Simulation summary

Q: What does DFT-r2SCAN give for the Te_{S} defect (next to 2 Hf) in Sr2HfS4 [Pbam] (1-in-16 replacement)?
A: The ΔE_sub is 1.20 eV.

Task: estimate the DFT-PBEsol result for the Mn6Co5Ni(001) surface [Immm] (12.0 Å thick layer).
Answer: D(E) averaged from about 0.2 eV below to about 0.2 eV above E_F 1.077 states/eV per atom, spin polarisation of the electronic states near the Fermi level 33.34 % and max. atomic spin moment m_s 3.314 Bohr magnetons

Q: What does optB86b-vdW give for the (100) surface of UCoP2 [P4/nmm] (7.3 Å film)?
A: The total magnetic moment per atom is 0.27 Bohr magnetons per atom.

Q: What does DFT-r2SCAN give for Ge substituting for Cu in Cu2O [Pn-3m] (12.5% Ge)?
A: The lattice parameter a is 4.343 angstrom, the mean distance between the dopant and its 2 nearest neighbours is 2.088 angstrom and the ΔV_atom/V_atom is 1.273 %.

Task: estimate the DFT-PBEsol result for the neutral V_{S} defect (site 2 of 3) in Pb2Sn4S3Se3 [P3m1] (36-atom host supercell).
Answer: mean radial displacement of the defect's first coordination shell (positive outward) -0.092 angstrom and displacement d_max of the most displaced host atom 0.144 angstrom

Q: What does HSE12s give for Ag3PO4 [R3c]?
A: The calculated bandgap energy is 2.32 eV.

Task: estimate the DFT-HSE06 result for Ba3La3As2PSe3 [Cm].
Answer: average distance d_avg from P to the 6 nearest atoms 3.128 angstrom and average distance d_avg from As to the 6 nearest atoms 3.164 angstrom

Task: estimate the DFT-PBEsol result for Li5CuO4 [P-1].
Answer: v_t (polycrystal) 3.742 km s⁻¹ and Θ_D (elastic) 600.5 K